DFT results

[r²SCAN+rVV10] MgBeSn2As4 in I-4: minimum anti-site pair energy = 0.05 eV
[DFT (r2SCAN)] MnIrSi in Pnma, (201) surface: work function = 4.48 eV
[a fit to the RPA's screening (on r²SCAN's bands)] low-pressure magnesium boronitride: inverse screening length = 1.28 Å⁻¹
[hybrid DFT (HSE06)] Ag₇ZnCr₈Zr₈S₃₂ in Fmm2, #42: calculated band-gap energy = 0.00 eV
[HSEsol] Sc₂Ti₂O₇ in C2/m, #12: formation energy from the elements = -3.53 eV atom⁻¹
[hybrid DFT (HSE06)] Ge₄Se₃S in Pm, #6: formation energy from the elements = -0.21 eV atom⁻¹
[DFT (r2SCAN)] (0001)-oriented Mo₂AlC MAX phase surface: surface energy per unit area = 2.49 J/m2
[DFT (r2SCAN)] tristrontium aluminate in R3̄m, #166: shear modulus = 52 GPa, Young's modulus = 135 GPa